First-principles data

1. aqueous [Hf(C2O4)2(OH)(H2O)2]⁻, pentagonal bipyramidal, singlet, ligand bound by 4 carboxyl O; ligand, in any protonation state: oxalate: ωB97M-V/SMD//B3LYP-D4 with no outer waters lowest Wiberg bond order from Hf to the ligand's carboxyl O 0.46, highest Wiberg bond order from Hf to the ligand's carboxyl O 0.48, Wiberg bond order from Hf to hydroxide 0.95, lowest Wiberg bond order from Hf to water 0.32, highest Wiberg bond order from Hf to water 0.36